{"formula": "SrMoO₄(001)/LaCuOS(001) interface", "xc": "r²SCAN+rVV10 with HSE06 band edges", "Ev(SrMoO₄) - Ev(LaCuOS) [eV]": -3.54, "Ec(SrMoO₄) - Ec(LaCuOS) [eV]": -1.22}
{"formula": "BiO₂(100) grown on Bi₂TeO₆(010)", "xc": "r²SCAN+rVV10", "interfacial work of separation [J m⁻²]": 0.874, "shortest film–substrate distance [angstrom]": 2.25, "dipole-induced potential shift at the interface [eV]": -2.17}